Simulation summary

Bi4(P2Se6)3 (space group P-1), Sb on the Se site, site 2i at 0.39 0.83 0.93, in the growth that favours it most by r2SCAN+rVV10 with HSE06 band edges (remark: further charges may be stable) -> formation energy with the Fermi level at midgap 1.44 eV
Zn4Se3S (space group R3m), Al on the Zn site, site 3a at 0 0 0, in the growth that favours it most by r2SCAN with HSE06 band edges -> formation energy with the Fermi level at midgap -0.16 eV